At the DFT (r2SCAN) level, F₆MnPt (space group R3̄) shows a bulk elastic modulus of 27 GPa. At the DFT (r2SCAN) level, GaMn₂Pd₄Sb (space group P4/mmm) shows a bulk elastic modulus of 135 GPa. According to DFT (r2SCAN), Bi₄Na₂O₇ (space group C2/c) has a bulk elastic modulus of 18 GPa. According to r2SCAN+rVV10, Sc₃Te₄ (space group R3m) has a bulk elastic modulus of 34 GPa. According to DFT (r2SCAN), Sc3Ir2Cu (space group Cmmm) has a bulk elastic modulus of 146 GPa. At the r2SCAN+rVV10 level, TaRhGa (space group P63/mmc) shows a bulk elastic modulus of 219 GPa. At the r2SCAN+rVV10 level, ordered Mg₀.₂Cd₀.₈Se (space group I4̄) shows a bulk elastic modulus of 53 GPa. According to DFT (r2SCAN), Ge2MoO5 (space group P21/c) has a bulk elastic modulus of 15 GPa. According to DFT (r2SCAN), Fe₁₀Si₂Y (space group Immm) has a bulk elastic modulus of 138 GPa. Experimentally, InNbO4 (P2/c) has a bulk modulus of 179 GPa (wolframite). At the DFT (r2SCAN) level, wolframite-type InNbO₄ shows a bulk elastic modulus of 182 GPa. According to DFT (r2SCAN), SrRh2B2 (space group Fddd) has a bulk elastic modulus of 152 GPa. At the DFT (r2SCAN) level, ordered Mg₀.₄Zn₀.₆Se₀.₂S₀.₈ (space group I4̄m2) shows a bulk elastic modulus of 67 GPa. According to r2SCAN+rVV10, HfSe₅ (space group Cmcm) has a bulk elastic modulus of 31 GPa. At the DFT-PBEsol level, B₆Cr₂V₃ (space group Cmmm) shows a bulk elastic modulus of 305 GPa. According to r2SCAN+rVV10, Se₄SnZr (space group P3̄m1) has a bulk elastic modulus of 34 GPa. At the DFT (r2SCAN) level, As₂CdO₆ (space group P3̄1m) shows a bulk elastic modulus of 152 GPa.